formula	space group	case	theory	remark	mass-weighted structural difference ΔQ = (Σ m_i ΔR_i²)^½ between charge states +1 and 0 [amu^½ Å]	maximum ionic displacement between the +1 and 0 charge states [Å]
alpha-quartz SiO2	P3_221, no. 154	H_i-P_Si, net magnetization 1 μB (q = +1), 0 μB (q = 0), metastable geometry for q = 0	DD-r²SCAN	it has rearranged away from the named sites; one charge is never the lowest (negative U)	3.13	0.71